DFT results

When Cu₂S₄TiZn in I-42m, tetragonal (at 300 K) is calculated with DFT (r2SCAN), the frequency below which heat is carried in 100 nm grains (50%) is 48 cm-1 and the frequency below which heat is carried in 100 nm grains (90%) is 102 cm-1.
When iridarsenite (iridium diarsenide) in P2₁/c, monoclinic (at 600 K) is calculated with DFT (r2SCAN), the frequency below which heat is carried in 100 nm grains (50%) is 91 cm-1 and the frequency below which heat is carried in 100 nm grains (90%) is 161 cm-1.